Computed values

[r²SCAN+rVV10] orthorhombic Mg2InSbN4 (Pmn2_1): magnetic moment per atom = 0.00 Bohr magnetons per atom
[DFT-PBEsol] murdochite-type Ni6MnO8(100): surface energy σ = 1.02 J m-2